## a-In-Zn-O (cation ratio In:Zn = 5:1), O atom (bonded to 3 In and 1 Zn; 3.86 Å from the defect) at an O vacancy (charge +2; the missing O was bonded to 3 In; nearest metals In at 1.9 Å, In at 2.0 Å, In at 2.2 Å, In at 3.7 Å and In at 3.9 Å)
r2SCAN results
remark: such values missed their lab check; a learned potential made the glass
¹⁷O NMR quadrupolar coupling parameter C_Q: -3.07 MHz
quadrupole asymmetry parameter η: 0.53

## a-In-Ga-O (cation ratio In:Ga = 2:1), O atom (bonded to 1 In and 2 Ga; 2.67 Å from the defect) at interstitial H (charge -1; as H on metal; nearest metals Ga at 1.7 Å, In at 2.2 Å, In at 2.8 Å, Ga at 2.9 Å and Ga at 3.1 Å)
HSE06 on r²SCAN geometries results
remark: such values missed their lab check; a learned potential made the glass; the structure isn't a minimum in HSE06; usually not the lowest form at this charge
¹⁷O NMR quadrupolar coupling parameter C_Q: 4.38 MHz

## a-Ga-Zn-O (cation ratio Ga:Zn = 5:1), O atom (bonded to 1 Ga and 2 Zn; 3.78 Å from the defect) at an O vacancy with one H 2.8 Å away (charge -1; as H on metal; the missing O was bonded to 3 Ga; the metals nearest to the vacant site are Ga at 1.5 Å, Ga at 1.6 Å, Ga at 2.3 Å, Ga at 2.9 Å and Ga at 3.1 Å)
LAK on r²SCAN geometries results
remark: such values missed their lab check; a learned potential made the glass; metals trap two of the electrons
¹⁷O NMR quadrupolar coupling parameter C_Q: 4.64 MHz

## amorphous In-Ga-Zn-O (In:Ga:Zn = 5:1:3), O atom (bonded to 3 In and 1 Zn; 2.96 Å from the defect) at interstitial H (charge -1; as a hydroxyl; nearest metals Zn at 2.4 Å, Zn at 2.5 Å, In at 2.7 Å, In at 3.0 Å and Zn at 3.1 Å)
LAK on r²SCAN geometries results
remark: such values missed their lab check; a learned potential made the glass; it may ionize in a larger cell; metals trap two of the electrons, and in HSE06 such forms are almost never as stable as charge +1
¹⁷O NMR quadrupolar coupling parameter C_Q: -2.68 MHz

## a-Ga-Zn-O (cation ratio Ga:Zn = 1:5), O atom (bonded to 1 Ga and 3 Zn; 3.25 Å from the defect) at interstitial H (charge +1; as a hydroxyl; nearest metals Ga at 2.4 Å, Zn at 2.4 Å, Zn at 2.5 Å, Ga at 2.6 Å and Zn at 2.7 Å)
r2SCAN results
remark: such values missed their lab check; a learned potential made the glass
¹⁷O NMR quadrupolar coupling parameter C_Q: -2.88 MHz
quadrupole asymmetry parameter η: 0.36

## a-Ga-Zn-O (cation ratio Ga:Zn = 1:2), O atom (bonded to 4 Zn; 3.17 Å from the defect) at an O vacancy (charge +2; the missing O was bonded to 2 Ga and 1 Zn; nearest metals Zn at 2.8 Å, Ga at 2.9 Å, Ga at 3.0 Å, Zn at 3.0 Å and Ga at 3.3 Å)
HSE06 on r²SCAN geometries results
remark: such values missed their lab check; a learned potential made the glass; includes a lasting rearrangement of the glass
¹⁷O NMR quadrupolar coupling parameter C_Q: 2.24 MHz

## a-Ga-Zn-O (cation ratio Ga:Zn = 2:1), O atom (bonded to 1 Ga and 2 Zn; 2.84 Å from the defect) at interstitial H (charge -1; as H on metal; nearest metals Zn at 1.6 Å, Zn at 1.7 Å, Zn at 2.8 Å, Ga at 3.0 Å and Zn at 3.1 Å)
LAK on r²SCAN geometries results
remark: such values missed their lab check; a learned potential made the glass; usually not the lowest form at this charge
¹⁷O NMR quadrupolar coupling parameter C_Q: 3.93 MHz

## amorphous In-Zn oxide (In:Zn = 1:5), O atom (neighbours Zn at 1.91 Å (which has 4 O), Zn at 1.96 Å (3 O), Zn at 2.03 Å (4 O), In at 2.16 Å (5 O); 2.51 Å from the defect) at an O vacancy (charge 0; the missing O was bonded to 1 In and 3 Zn; nearest metals Zn at 1.7 Å, Zn at 1.7 Å, Zn at 1.7 Å, In at 2.5 Å and In at 3.4 Å)
HSE06 on r²SCAN geometries results
remark: such values missed their lab check; a learned potential made the glass
¹⁷O NMR quadrupolar coupling parameter C_Q: 2.06 MHz
quadrupole asymmetry parameter η: 0.85